With optB88-vdW, we obtain for ordered TaMo0.5W0.5S4 in P1, triclinic (remark: doubtful: it includes the strain energy of another functional's geometry) an enthalpy of mixing ΔH_mix from the Cm end members TaWS4 and TaMoS4 of -1.008 meV per atom.